Calculated properties

According to r2SCAN+rVV10 with HSE06 band edges, C2/c Y2SiO5 (11-1)/Pnma BaSi2O5 (100) has a valence offset (film less substrate) of 0.956 eV and a conduction offset (film less substrate) of 0.835 eV. At the r2SCAN+rVV10 with HSE06 band edges level, a V (110)/MgO (001) stack shows an electron barrier of 2.43 eV. According to r2SCAN+rVV10 with HSE06 band edges, 1L-PtTeSe/1L-ZrSSe (remark: this method failed a lab check: barrier for holes) has a hole barrier from the lower sheet into the upper of -0.619 eV. According to r2SCAN+rVV10, a Pd (111)/Nb2O5 (110) stack (remark: this method failed a lab check: a work of adhesion's change between two substrates) has a work of separation of 1.15 J/m², a work of adhesion (at most twice the metal's surface energy) of 1.15 J/m² and a contact angle of 113 degrees.